DFT results

We ran HSE06 on interstitial barium in BaTa$_{2}$O$_{6}$ (space group P$\bar{3}$1m) (remark: further charges may be stable) and found that its (+2/+1) CTL above the VBM is 4.97 eV, its (+2/+1) CTL below the CBM is 0.96 eV, its (+1/0) CTL above the VBM is 5.04 eV and its (+1/0) CTL below the CBM is 0.89 eV.
When the random-alloy phase of SnTe$_{0.5}$Sb$_{0.5}$ (space group Fm$\bar{3}$m) is calculated with r²SCAN+rVV10, the V/N is 30 Å3/atom.